Computed values

Crystal	System	Method	Remark	Result
Mo(110)/monoclinic HfO$_{2}$(010)/Mo(110) with an excess of 5.6 O atoms nm⁻²	Hf atom (bonded to 1 N at 2.03 Å and 5 O at 2.11 to 2.21 Å; bonded to the added N; 3.2 Å into the monoclinic HfO2(010) from the electrode's outer plane) at N on O's site (4.5 Å into the monoclinic HfO2(010) from the electrode's outer plane) in a stack	PBEsol ΔSCF on r²SCAN geometries	atoms' shifts narrowly missed their lab check; one small model of the interface; the shift's zero is unsure by a few tenths of an eV; the frozen core made Hf's shifts 21% too large in test molecules	Hf 4f core-level shift relative to the mean binding energy 3 to 5.5 Å from the metal in defect-free monoclinic HfO$_{2}$(010) -0.68 eV; initial-state contribution to the Hf 4f core-level shift relative to the average line 3 to 5.5 Å from the metal in defect-free monoclinic HfO$_{2}$(010) -0.52 eV; final-state (screening) component of the Hf 4f binding-energy shift with respect to the mean peak position 3–5.5 Å from the metal in monoclinic HfO$_{2}$(010) without the defect -0.16 eV
pristine Mo(110) slab	band of the rock of CH3 bonded to Si (mixed with the rock of CH3 bonded to Mo and Si; the lower in wavenumber of 2 such; one mode per cell) at the reacting site before the step Cl* + SiMe3* → SiMe3Cl (earlier: SiMe3Cl dissociates at its bond to Cl), 1.1 nm² surface cell	rev-vdW-DF2	not checked against measurements	IR band intensity per simulation cell (electric field along the surface normal) 1.2 km/mol